Computed values

- monoclinic HfO2, La–C complex (La_Hf–C_O), on the O site with 4 Hf neighbours at a mean 2.20 Å, net spin 0 μB at charge -1 and 1 μB at charge -2, in a metastable form at charge -1: HISS (remark: a lower electronic state was found; such values missed their lab check) PL FWHM (0 K, electron capture, initial charge -1) 0.48 eV
- 3C-SiC (F-43m, cubic), Fe atom occupying a Si lattice site (Fe_Si), net spin 4 μB at charge 0 and 5 μB at charge -1: DD-r2SCAN (remark: such values missed their lab check) PL FWHM (0 K, electron capture, initial charge 0) 0.37 eV, emission linewidth at 0 K for hole capture by the -1 charge state 0.35 eV